compound & theory & remark & energy of reaction with all species adsorbed separately [eV] \\
\hline
the reaction Rh(MeCp)* + O* → Rh* + cyclo[C(CH3)(O)CHCHCHCH]* on Rh(100) & optB88-vdW//rev-vdW-DF2 & this method puts whole depositions too far uphill; a ligand is bound by another atom than usual; an adsorbate's ring lies on the surface, and has nearly left its metal & 0.50 \\